{"compound": "InGa2Al3N6", "space_group": "P3m1, #156", "method": "PBEsol", "theoretical electronic band gap [eV]": 1.16}